Simulation summary

Crystal; Space group; Case; Method; Remark; Result
MgAl₂O₄ spinel; Fd3̄m, no. 227; cobalt at an interstitial site (Coᵢ); r²SCAN with HSE06 band edges; "a lower state may be missing; such peaks were too low in GaN"; photoluminescence peak energy for radiative recombination of a valence-band hole with the defect in charge state +1 2.62 eV
Si₂CN₄; Aea2, no. 41; cobalt at an interstitial site (Coᵢ); r²SCAN with HSE06 band edges; "a lower state may be missing; such peaks were too low in GaN"; photoluminescence peak energy for radiative recombination of a valence-band hole with the defect in charge state 0 1.04 eV
rhombohedral BaTiO3; R3m; interstitial Ni; r²SCAN with HSE06 band edges; "a lower state may be missing; such peaks were too low in GaN"; photoluminescence peak energy for radiative recombination of a valence-band hole with the defect in charge state +1 1.55 eV
ferroelectric LiTaO₃; R3c, no. 161; silver-on-lithium substitution (AgLi); r²SCAN with HSE06 band edges; "a charge may not be stable; such peaks were too low in GaN"; E_em (radiative e⁻ capture, initial charge +1) 2.29 eV